When the TiSiGe (001) surface (P2/c, #13) (12.0 Å film) is calculated with DFT (PBE), the vacuum work function is 4.68 eV.
We ran DFT (r2SCAN) on the orthorhombic nickel monosilicide (100) surface (Pnma, #62) (10.3 Å film) (remark: doubtful: it includes the strain energy of another functional's geometry) and found that its surface formation energy is 2.31 J m⁻².
When RuNbO4 (Cmmm, #65) is calculated with DFT (PBEsol), the formation energy per atom is -1.89 eV per atom.
We ran DFT (PBE) on N(O) (6-fold site) in barium titanium oxide (BaTiO3) (Cmm2, #35) (under +2.4% of biaxial strain in the (110) plane, 1 in 18) and found that its ΔE_sub is 4.92 eV.
We ran DFT (PBE) on Vac(Os)^0 in orthorhombic osmium diboride (Pmmn, #59) (24-atom cell) and found that its near-Fermi-level density of states (DOS, window half-width ≈ 0.4 eV) is 0.238 states/eV per atom.
We ran DFT (LDA) on the (100) face of cadmium metasilicate (CdSiO3) (C2/m, #12) (6.7 Å film) (remark: doubtful: it includes the strain energy of another functional's geometry) and found that its surface formation energy is 0.43 J m⁻².
When C(i)^0 in VWMoSi6 (Fmm2, #42) (27-atom cell) is calculated with optB88-vdW (remark: doubtful: the average over energy may be far from the value at the Fermi level itself, and can even change the other way), the near-Fermi-level density of states (DOS, window half-width ≈ 0.4 eV) is 0.289 states/eV per atom.
When the (11-20) surface of In2GaAlP4 (P3m1) (10.1 Å film) is calculated with DFT (PBEsol), the E_vac − E_CBM is 3.86 eV.
When TiCrSb2 (P-3m1, #164) is calculated with PW91, the net magnetization is 0.51 Bohr magnetons per atom.
When the ordered PbS0.5Se0.5 (11-20) surface (R3m, #160) (6.3 Å film) is calculated with DFT (LDA), the E_vac − E_CBM is 4.28 eV.
We ran DFT (PBEsol) on the Hf4CN (100) surface (Cmmm, #65) (7.6 Å film) (remark: doubtful: it includes the strain energy of another functional's geometry) and found that its surface formation energy is 2.74 J m⁻².
We ran PBE+D3(BJ) on Fe(Mo) in WMoS2Se2 (P-6m2, #187) (1 in 4) and found that its net spin magnetic moment per cell is 2.016 Bohr magnetons and its highest spin moment of any atom is 1.846 Bohr magnetons.